Calculated properties

TiSi$_{2}$ (titanium disilicide) (space group Fddd, no. 70), freestanding (111) thin film (t = 0.87 nm), a the shortest and c the longest lattice parameter, 14-atomic-layer film, Si-terminated top and bottom by a cut 0.28 Å above the next Si layer, Cl coverage of 4.4 atoms/nm² as an ordered layer on the top face | RPBE on rescaled r2SCAN geometries (remark: not checked against measurements; for the clean film: partly reconstructed from the ideal cut) | E$_{ads}$ per Cl atom (vs. ½ Cl$_{2}$, negative = exothermic, ZPE excluded) -1.71 eV